Calculated properties

Within r²SCAN+rVV10, a surface Si atom (bonded to 4 Ni and Si, and to O of the adsorbate; level with the adsorbate-free surface's top heavy atom) beside intact adsorbed tBuOH on pristine (010) facet of Pnma NiSi (smallest lattice constant b) (areal coverage of 0.89 per square nanometer) (remark: the thin slab distorts; the surface is metastable, as it has a lower form) is found to have a shortest bond length Si-Ni of 2.23 Å, a longest bond length Si-Ni of 2.41 Å, a bond length Si-Si of 2.46 Å and a bond length Si-O (to the adsorbate) of 1.83 Å.